First-principles data

Q: What does r²SCAN give for WTa₃B₄ (space group P-1, no. 2)?
A: The density is 14.52 g/cm³, the mean distance to the nearest neighbour is 2.123 Å, the lattice constant a is 5.569 Å, the lattice constant b is 5.572 Å and the lattice constant c is 6.515 Å.

Task: estimate the GGA-PBEsol result for Pt₃Pd₃Cr₂ (space group Fmmm, no. 69) (antiferromagnetic order between adjacent (001) planes).
Answer: density 14.65 g/cm³ and mean distance to the nearest neighbour 2.714 Å

Task: estimate the GGA-PBEsol result for NaRb₂SbO₄ (space group I-4, no. 82).
Answer: density 4.004 g/cm³, mean distance to the nearest neighbour 2.202 Å, lattice constant a 6.303 Å, lattice constant c 7.926 Å and mean distance from the Rb site to its 4 nearest neighbours 2.910 Å

Q: What does HSE give for Rb2GeClBr5 (space group I4mm)?
A: The density is 3.763 g/cm³, the mean distance to the nearest neighbour is 2.724 Å, the lattice constant a is 7.526 Å, the lattice constant c is 10.57 Å and the mean distance from the Rb site to its 12 nearest neighbours is 3.761 Å.